Calculated properties

Cd1 S1 (F4̄3m, No. 216), keeping the CdSe lattice
functional: PBEsol
nearest-neighbor distance averaged over all atoms: 2.637 Å
avg. NN distance at the S site (4 neighbors): 2.637 Å

LaLuTa2O8 (C2), -3.6% biaxial strain in the (100) plane, other dimensions held
functional: PBEsol
nearest-neighbor distance averaged over all atoms: 1.956 Å
shortest O–neighbor distance in the first coordination shell: 1.855 Å
maximum distance from O to its first-shell neighbors: 1.943 Å

Ba2 Bi2 O5 (P2₁/c, No. 14), biaxially strained by +2.4% in the (001) plane, cell otherwise fixed
functional: r2SCAN
nearest-neighbor distance averaged over all atoms: 2.238 Å
shortest Bi–neighbor distance in the first coordination shell: 2.085 Å
maximum distance from Bi to its first-shell neighbors: 2.456 Å

Mo3 N4 Ta3 (P4mm, No. 99), +4.5% [110]/[001] shear strain
functional: PBE
nearest-neighbor distance averaged over all atoms: 2.170 Å
shortest Ta–neighbor distance in the first coordination shell: 2.172 Å
maximum distance from Ta to its first-shell neighbors: 2.284 Å